DFT results

| Compound | Space group | System | Functional | Remark | Result | experiment |
|---|---|---|---|---|---|---|
| (100) tetragonal NaMnP surface | P4/nmm | 7.5 Å film | SevenNet-l3i5 (machine-learned potential) | - | surface energy 0.80 J/m2 | - |
| BiInSe3 | R3m | sheet, 2 layers | DFT (LDA) | doubtful | mean electron mass 0.14 m_e | - |
| trigonal MgZnSSe | P3m1 | neutral V_{Mg} (next to 1 S and 3 Se), 48-atom cell, from the pure elements | DFT (PBE) | - | defect formation energy 4.82 eV | - |
| zircon-type ScPO4 | I41/amd | - | DFT (PBEsol) | - | lattice constant a 6.585 Å; lattice constant c 5.787 Å; density 3.704 g/cm³; mean distance to the nearest neighbour 1.646 Å; mean distance from Sc to its 8 nearest neighbours 2.201 Å | a = 6.578, c = 5.79 Å (tetragonal), density 3.71 g/cm³ (pretulite, calculated from X-ray cell) |
| (110) zinc-blende SiGe surface | - | 4.0 Å film, hydrogen-capped | revTPSS | - | electron affinity 2.90 eV | - |
| (111) L12 Ni₃Fe surface | - | 4.1 Å film | WC | - | calculated band gap 0.00 eV | - |
| rock-salt CrN | - | - | DFT (PBEsol) | not the ground state | net moment 0.92 μB/atom | - |
| (111) L12 Fe₃Ge surface | - | 4.1 Å film | DFT (PBEsol) | doubtful | spin polarisation near the Fermi level -61.23 % | - |
| monoclinic Nb₂Br₇Cl | Cm | - | vdW-DF-cx | - | energy of mixing from NbCl4 and NbBr4 in the C2/m structure 6.624 meV/atom | - |
| Ba2CuHgS4 | P4/mmm | - | r²SCAN+SOC | doubtful | density of states within about 0.4 eV of the Fermi level 0.115 states/eV per atom | - |
| (111) fcc Pd surface | - | 4.5 Å film | MACE-MPA-0 (machine-learned potential) | - | surface energy 1.32 J/m2 | Pd (fcc, Fm-3m): mean surface energy 2.1 J/m² |
| trigonal LiCuInGaO₄ | P3m1 | - | PBE+D3 | - | volume 12.6 Å³/atom | - |